Calculated properties

According to r²SCAN+rVV10, CrIr2O7 (C2221) has a formation energy of -1.24 eV per atom.
According to DFT-r2SCAN, V<sub>9</sub>Mn<sub>12</sub>InGa<sub>2</sub> intermetallic (#139) has a formation energy of -0.23 eV per atom.